First-principles data

At the PBEsol level, a 2D slab of SnPtS$_{4}$ shows an EA of 4.84 eV.
According to PBEsol+D3(BJ), a 2D slab of InS (uniaxial strain of +1.6% in the sheet plane, transverse to the shortest primitive vector) has an EA of 4.68 eV.
At the r²SCAN level, a 2D slab of In$_{3}$GaSe$_{3}$S (+1.5% in-plane biaxial strain) shows an EA of 4.48 eV.
At the SCAN level, a 2D slab of PdTaNbS$_{6}$ (uniaxial strain ε$_{xx}$ = +6%, x ∥ shortest lattice vector) shows an EA of 5.88 eV.
At the PBEsol level, a 2D slab of WMoS$_{2}$Te$_{2}$ shows an EA of 3.74 eV.
According to PBEsol, a 2D slab of GaTe (+3% in-plane uniaxial strain perpendicular to the shortest lattice vector, other dimensions fixed) has an EA of 3.94 eV.
At the LDA level, a sheet of In3GaTe4 (+1.5% biaxial strain in its plane) shows an EA of 4.63 eV.
According to LAK, a 2D slab of WSeS (uniaxial strain ε$_{xx}$ = +1.5%, x ∥ shortest lattice vector) (remark: doubtful) has an EA of 3.64 eV.
At the PW91 level, a 2D slab of HfSeTe (+6% in-plane biaxial strain) (remark: doubtful) shows an EA of 4.67 eV.
At the PBEsol level, a 2D slab of HfPtS$_{4}$ shows an EA of 5.18 eV.
At the PBE level, a 2D slab of ZrSe$_{2}$ (+2.4% uniaxial strain along the shortest lattice vector, other dimensions fixed) shows an EA of 5.10 eV.
According to HSE06, a 2D slab of HfSnSe$_{2}$S$_{2}$ (+1.6% in-plane uniaxial strain perpendicular to the shortest lattice vector, other dimensions fixed) (remark: doubtful) has an EA of 6.24 eV.
According to PBEsol, a 2D slab of Ge$_{2}$PBr (+2.4% in-plane biaxial strain) has an EA of 4.67 eV.
At the PBE level, a 2D slab of BiTeI (remark: doubtful) shows an EA of 4.15 eV.
According to r²SCAN, a 2D slab of Hf$_{3}$TiS$_{8}$ (-2% in-plane biaxial strain) has an EA of 5.61 eV.
At the rSCAN level, a 2D slab of SnGeBi$_{4}$Te$_{8}$ shows an EA of 4.21 eV.
At the MS2 level, a sheet of CrSBr shows an EA of 4.98 eV.
At the r²SCAN level, a 2D slab of Bi$_{3}$SbTe$_{6}$ (+3.2% in-plane biaxial strain) (remark: doubtful) shows an EA of 4.82 eV.
At the HSEsol level, a 2D slab of Ti$_{4}$S$_{4}$Te$_{3}$Se (remark: doubtful) shows an EA of 4.62 eV.
According to r²SCAN, a sheet of Zr4SSe7 (+3% biaxial strain in its plane) has an EA of 5.04 eV.
At the RPBE level, a 2D slab of CrI$_{3}$ shows an EA of 4.50 eV.
At the rSCAN level, a 2D slab of GaS shows an EA of 3.57 eV.
According to HSE06@PBE, a 2D slab of Bi$_{2}$S$_{3}$ (in the Bi$_{2}$Se$_{3}$ lattice) has an EA of 5.55 eV.
At the LDA level, a 2D slab of GeSb$_{2}$S$_{4}$ (remark: doubtful) shows an EA of 6.17 eV.
According to PBE, a 2D slab of BN has an EA of 1.29 eV.
At the PBEsol level, a sheet of HfPt3Se8 (+2.4% biaxial strain in its plane) shows an EA of 4.74 eV.
According to PBE0@PBE, a 2D slab of WMoS$_{3}$Se (uniaxial strain of +0.8% in the sheet plane, transverse to the shortest primitive vector) (remark: doubtful) has an EA of 3.63 eV.
According to PBEsol, a 2D slab of CoF$_{2}$ has an EA of 5.65 eV.
According to LAK, a sheet of In5GaTe2Se4 (+3% biaxial strain in its plane) (remark: doubtful) has an EA of 4.40 eV.
At the PBE level, a 2D slab of W$_{3}$MoS$_{8}$ (+2% in-plane uniaxial strain perpendicular to the shortest lattice vector, other dimensions fixed) shows an EA of 3.91 eV.
At the r²SCAN level, a 2D slab of SnSb$_{2}$Se$_{2}$Te$_{2}$ (uniaxial strain ε$_{xx}$ = +0.8%, x ∥ shortest lattice vector) (remark: doubtful) shows an EA of 4.30 eV.
According to LDA, a 2D slab of SnGeSSe$_{3}$ (remark: doubtful) has an EA of 5.80 eV.